With SCAN, we obtain for In$_7$P$_5$As$_2$ [Imm2, no. 44] (ordering with Imm2 symmetry, 43% of pairs unlike) (remark: doubtful: it includes the strain energy of another functional's geometry) a relative energy vs. the Imm2 ordering with 29% heteroatomic pairs of 0.594 meV atom⁻¹.
With TPSS, we obtain for ordered HgS$_{0.4}$Se$_{0.4}$Te$_{0.2}$ [I$\bar{4}$m2, no. 119] (ordering with Imm2 symmetry, 57% of pairs unlike) (remark: doubtful: it includes the strain energy of another functional's geometry) a relative energy vs. the Imm2 ordering with 29% heteroatomic pairs of -1.043 meV atom⁻¹.
With B3LYP, we obtain for Sn2Si5Ge7 [Imm2] (Imm2 order with 48% unlike pairs) (remark: doubtful: it includes the strain energy of another functional's geometry) a relative energy vs. the Imm2 ordering with 29% heteroatomic pairs of -5.520 meV atom⁻¹.